Calculations on Ni-doped Rh Σ5 (210)[001] symmetric tilt grain boundary (fcc) (substituting on the most compressed Rh site, one solute atom per 0.81 nm²) with r2SCAN (remark: this method missed its lab check) yield a ΔE$_{seg}$ (bulk Rh substitutional reference, negative = exothermic segregation) of -0.07 eV.

With r2SCAN, we obtain for an O atom (bonded to 2 In and 1 Ga; 2.64 Å from the defect) at interstitial H (charge +1; as a hydroxyl; nearest metals Zn at 2.4 Å, Zn at 2.5 Å, Ga at 2.6 Å, In at 2.7 Å and In at 2.8 Å) in amorphous In-Ga-Zn oxide (In:Ga:Zn = 4:2:3) (remark: such values missed their lab check; a learned potential made the glass) a NQCC C_Q for ¹⁷O of 4.99 MHz and an EFG asymmetry parameter η of 0.27.